Ti₀.₂₃₃Zr₀.₇₆₇S₃ (No. 11), configurationally random alloy; DFT-HSE06; energy gap Eg from the VBM to the CB valley at k ≈ (0.22, 0, −0.02) 2.04 eV; band gap to the lowest conduction band at (0.5, 0, 0) on the Brillouin zone boundary 2.17 eV; band gap to the lowest conduction band at (0.5, 0, −0.5) on the Brillouin zone boundary 2.18 eV
Hf₀.₇₃₃Zr₀.₂₆₇S₃ (No. 11), configurationally random alloy; DFT-HSE06; bandgap to the zone-center conduction band edge 2.00 eV; band gap to the lowest conduction band at (0.5, 0, 0) on the Brillouin zone boundary 2.32 eV; band gap to the lowest conduction band at (0.5, 0, −0.5) on the Brillouin zone boundary 2.46 eV
Mo(S₀.₁₁₆₅Te₀.₈₈₃₅)₂ (No. 194), configurationally random alloy; DFT-HSE06; K-valley conduction band energy relative to the VBM 1.39 eV
LaLu₀.₇₅Sc₀.₂₅O₃ (No. 62), configurationally random alloy; DFT-HSE06; band gap to the lowest conduction band at (0.5, 0, 0.5) on the Brillouin zone boundary 6.45 eV
La₀.₇₅Y₀.₂₅NbO₄ (No. 15), configurationally random alloy; DFT-HSE06; energy gap Eg from the VBM to the CB valley at k ≈ (0.11, 0.01, 0.38) 5.38 eV; energy gap Eg from the VBM to the CB valley at k ≈ (0.01, 0, 0.31) 5.47 eV; energy gap Eg from the VBM to the CB valley at k ≈ (0.8, 0, −0.34) 5.56 eV
ZnSn₀.₁₂₅Ge₀.₈₇₅As₂ (No. 122), configurationally random alloy; DFT-HSE06; band gap to the lowest conduction band at (0.5, 0.5, 0) on the Brillouin zone boundary 1.32 eV
Zr₀.₂₅Hf₀.₇₅O₂ (No. 14), configurationally random alloy; DFT-HSE06; energy gap Eg from the VBM to the CB valley at k ≈ (0.45, 0, 0.14) 5.51 eV
Mo(Se₀.₉₃₉₅Te₀.₀₆₀₅)₂ (No. 160), configurationally random alloy; DFT-HSE06; energy gap Eg from the VBM to the CB valley at k ≈ (0.33, 0.33, 0.25) 1.51 eV
Ag₁.₈₇₅Cu₁.₁₂₅PS₄ (No. 31), configurationally random alloy; DFT-HSE06; energy gap Eg from the VBM to the CB valley at k ≈ (0, 0, 0.4) 2.55 eV
GeSeTe (12.5% Te) (No. 62), configurationally random alloy; DFT-HSE06; energy gap Eg from the VBM to the CB valley at k ≈ (0, 0.38, 0) 1.40 eV; energy gap Eg from the VBM to the CB valley at k ≈ (0, 0.31, 0.23) 1.44 eV; band gap to the lowest conduction band at (0, 0.5, 0) on the Brillouin zone boundary 1.59 eV; energy gap Eg from the VBM to the CB valley at k ≈ (0, 0, 0.47) 1.70 eV; energy gap Eg from the VBM to the CB valley at k ≈ (0, 0, 0.32) 1.80 eV
Mg0.357Zn0.643V2O6 (C2/m), random alloy; DFT-HSE06; band gap to the lowest conduction band at (0.5, 0.5, 0) on the Brillouin zone boundary 3.96 eV; energy gap Eg from the VBM to the CB valley at k ≈ (0.47, 0.36, 0.34) 3.96 eV; band gap to the lowest conduction band at (0, 0, 0.5) on the Brillouin zone boundary 4.04 eV; energy gap Eg from the VBM to the CB valley at k ≈ (0.83, 0, −0.24) 4.27 eV
Sr₀.₆₆₇Ca₀.₃₃₃Ta₂O₆ (No. 62), configurationally random alloy; DFT-HSE06; energy gap Eg from the VBM to the CB valley at k ≈ (0, 0.25, 0) 5.22 eV
Cu₂ZnGeS₂.₅Se₁.₅ (No. 121), configurationally random alloy; DFT-HSE06; band gap to the lowest conduction band at (0.5, 0.5, 0) on the Brillouin zone boundary 1.52 eV
Cu₁.₅Ag₁.₅AsS₄ (No. 31), configurationally random alloy; DFT-HSE06; energy gap Eg from the VBM to the CB valley at k ≈ (0, 0, 0.34) 1.43 eV; band gap to the lowest conduction band at (0, 0, 0.5) on the Brillouin zone boundary 1.47 eV
GeTeSe (6.7% Se) (No. 160), configurationally random alloy; DFT-HSE06; energy gap Eg from the VBM to the CB valley at k ≈ (0.37, 0, 0.44) 0.98 eV; band gap to the lowest conduction band at (0, 0, 1.5) on the Brillouin zone boundary 1.11 eV
Cu₂CdSnTe₂.₅S₁.₅ (No. 121), configurationally random alloy; DFT-HSE06; band gap to the lowest conduction band at (0.5, 0.5, 0) on the Brillouin zone boundary 0.99 eV